DFT results

[r2SCAN+rVV10] Ge2As2Te5 (P-3m1, no. 164), lutetium dopant on a tellurium site (next to 3 As), dopant: Lu, 5%: lattice constant a = 4.095 Å, lattice constant c = 16.90 Å, mean distance between the dopant and its 3 nearest neighbours = 2.975 Å, relative change in mean atomic volume = -0.589 %
[DFT-r2SCAN] A15 Mo3Sn (Pm-3n, no. 223), magnesium dopant on a molybdenum site, substituted fraction x = 1/24: lattice constant a = 5.102 Å, mean distance between the dopant and its 14 nearest neighbours = 2.979 Å, relative change in mean atomic volume = 0.495 %
[DFT-r2SCAN] purple plague (AuAl2) (Fm-3m, no. 225), tantalum dopant on an aluminum site, substituted fraction x = 1/32: lattice constant a = 6.021 Å, mean distance between the dopant and its 4 nearest neighbours = 2.646 Å, relative change in mean atomic volume = 0.524 %
[DFT-PBEsol] TaO2F (Ima2, no. 46), tungsten dopant on a tantalum site, substituted fraction x = 1/8: lattice constant a = 5.607 Å, lattice parameter b = 5.622 Å, lattice constant c = 7.670 Å, mean distance between the dopant and its 6 nearest neighbours = 1.940 Å, relative change in mean atomic volume = -0.529 %
[DFT-r2SCAN] AlVO4 (F-43m, no. 216), titanium dopant on a vanadium site, dopant: Ti, 12.5%: lattice constant a = 7.979 Å, mean distance between the dopant and its 4 nearest neighbours = 1.789 Å, relative change in mean atomic volume = 1.111 %
[DFT-r2SCAN] MnAl (Pm-3m), Sn substituting for Mn, 1 in 16: lattice constant a = 3.054 Å, mean distance between the dopant and its 8 nearest neighbours = 2.783 Å, relative change in mean atomic volume = 2.269 %
[DFT-r2SCAN] HfRu2Ge (Fm-3m, no. 225), lead dopant on a germanium site, substituted fraction x = 1/8: lattice constant a = 6.251 Å, mean distance between the dopant and its 8 nearest neighbours = 2.770 Å, relative change in mean atomic volume = 1.742 %
[DFT-r2SCAN] MgGa3 (I4/mmm, no. 139): lattice constant a = 4.080 Å, lattice constant c = 8.569 Å
[DFT-r2SCAN] LaNiO3 (R-3c, no. 167), tellurium dopant on a nickel site, dopant: Te, 12.5%: lattice constant a = 5.550 Å, lattice constant c = 13.25 Å, mean distance between the dopant and its 6 nearest neighbours = 1.912 Å, relative change in mean atomic volume = 4.629 %
[DFT-r2SCAN] NiIn3 (P42/mnm, no. 136), cadmium dopant on an indium site (6-fold site), substituted fraction x = 1/24: lattice constant a = 6.824 Å, lattice constant c = 7.213 Å, mean distance between the dopant and its 2 nearest neighbours = 2.647 Å, relative change in mean atomic volume = -0.562 %
[DFT-r2SCAN] SrCd2N2 (P-3m1, no. 164): lattice constant a = 3.806 Å, lattice constant c = 6.640 Å, ρ_calc = 6.786 g/cm^3, mean NN distance = 2.405 Å, average nearest-neighbor distance around Sr (CN = 6) = 2.731 Å
[DFT-r2SCAN] ZrSn3S4Se4 (Cm, no. 8), aluminum dopant on a tin site (next to 2 S and 4 Se), substituted fraction x = 1/6: lattice constant a = 13.10 Å, lattice parameter b = 7.395 Å, lattice constant c = 7.582 Å, mean distance between the dopant and its 6 nearest neighbours = 2.554 Å, relative change in mean atomic volume = -2.378 %
[DFT-r2SCAN] Sc6AlN7 (R-3): lattice constant a = 8.310 Å, lattice constant c = 7.699 Å
[DFT-PBEsol] Pt2Cu5Zn (Pbam): lattice constant a = 5.232 Å, lattice parameter b = 10.47 Å, lattice constant c = 3.652 Å
[DFT-r2SCAN] B5N4P (Imm2, no. 44): lattice constant a = 2.692 Å, lattice parameter b = 13.60 Å, lattice constant c = 3.804 Å, ρ_calc = 3.364 g/cm^3, mean NN distance = 1.609 Å, average nearest-neighbor distance around B (CN = 3) = 1.622 Å
[DFT-r2SCAN] Cd2Hg2ZnS5 (F222, no. 22), aluminum dopant on a mercury site, substituted fraction x = 1/6: lattice constant a = 5.764 Å, lattice parameter b = 5.785 Å, lattice constant c = 29.00 Å, mean distance between the dopant and its 4 nearest neighbours = 2.283 Å, relative change in mean atomic volume = -0.718 %